Formula & Symmetry & Method & ε′(633 nm) & Im(ε) at 633 nm \\
\hline
orthorhombic AgN2Zr4 & Cmcm & r2SCAN & 1.2 & 18 \\
Cu$_{2}$Au$_{2}$Zn & C2/m & r2SCAN & -13 & 4.3 \\
Nb$_{4}$WRh & P2/m & r2SCAN & -13 & 31 \\
Ta$_{2}$MnRu & P4/mmm & r2SCAN & 18 & 27 \\
Sc$_{2}$HfTiN$_{4}$ & P2/m & r2SCAN & -2.8 & 2.3 \\
SrHf$_{3}$N$_{4}$ & P6$_{3}$/mmc & r2SCAN & -7.3 & 2.7 \\
La$_{2}$Pt$_{4}$CuSn$_{3}$ & P$\bar{4}$m2 & r2SCAN & 0.76 & 14 \\
SrNi$_{4}$B & P6/mmm & r2SCAN & -2.9 & 19 \\
Th11Ru12C18 & I-43m & r2SCAN & 4.0 & 20 \\
Mn$_{3}$Fe$_{2}$ & R$\bar{3}$m & r2SCAN & -6.6 & 16 \\
AsTe & I4/mmm & r2SCAN+rVV10 & -28 & 14 \\
ScHfCu$_{2}$Ge$_{2}$ & P3m1 & r2SCAN & 4.9 & 29 \\
WCr$_{4}$Pt & F$\bar{4}$3m & r2SCAN & 1.4 & 39 \\
SrZn$_{3}$Al$_{2}$ & Cmcm & r2SCAN & -7.6 & 37 \\
Y$_{2}$BC$_{2}$ & I4/mmm & r2SCAN & 3.0 & 8.5 \\
YTaIr & Imma & r2SCAN & 1.4 & 23 \\
cubic HfO6RuSr2 & Fm-3m & r2SCAN & 3.9 & 0.07 \\
NbNiAuZn & P4mm & r2SCAN & -5.9 & 17 \\
SrIrIn$_{2}$ & Cmcm & r2SCAN & -4.5 & 14 \\
Sc$_{2}$MnCo$_{2}$ & Immm & r2SCAN & 3.0 & 23 \\
CrAl$_{3}$ & Pm$\bar{3}$m & r2SCAN & 4.6 & 26 \\
Zr2CoRu & Fm-3m & r2SCAN & 9.3 & 18 \\
CaY$_{5}$Zn$_{6}$ & Cmmm & r2SCAN & 2.0 & 17 \\
Pd$_{8}$SnTe$_{2}$ & C2/m & r2SCAN & -8.3 & 19 \\